* Σ5 (310)[001] symmetric tilt GB in CsCl-type RuAl with Ni on Al sites, boundary loaded with 1.18 solute atoms per nm²: RPBE (remark: not checked against measurements) segregation energy from the same sort of site in bulk RuAl (negative if bound) (most stable site) -0.62 eV